Simulation summary

compound	symmetry	functional	remark	energy of mixing from AgInW2O8 and AgAlW2O8 in the P2/c structure [meV/atom]
ordered AgAl0.5In0.5W2O8	P2	HSE03	doubtful: it includes the strain energy of another functional's geometry	13.20